crystal & system & theory & result \\
\hline
gaseous TeH(OEt) & name: ethoxohydridotellurium & G0W0@ωB97X-D3(BJ)//ωB97X-D3(BJ) & binding energy of occupied level 1 counted down from the HOMO, degenerate levels counted once 8.4 eV \\
the gas-phase ligand exchange TiF4 + SiCl(CH3)3 → TiClF3 + SiF(CH3)3 & - & ωB97X-D3(BJ) & molar reaction entropy Δ$_r$S at T = 298 K and p = 1 bar 12.7 J/(mol K); ΔZPE of reaction -0.1 kJ mol⁻¹ \\